Computed values

Compound  Case  Theory  Remark  Reaction energy before product desorption, relative to the separated reactants [eV]  Reaction energy between isolated reactants and isolated products [eV]  Energy of desorption of the volatile product [eV]
methyl-functionalized amorphous SiO₂ (model of SiOCH) with 2.8 Si-CH₃/nm² and 1.4 OH/nm²  reaction OH* + HexSH → C6H13S* + H2O (HexSH = hexanethiol), surface cell area 1.45 nm²  ωB97M-V//r²SCAN+rVV10 with a CCSD(T) cluster correction  not checked against measurements; one patch of a glass that a learned potential made; the slab may have a lower form  -0.06  0.27  0.33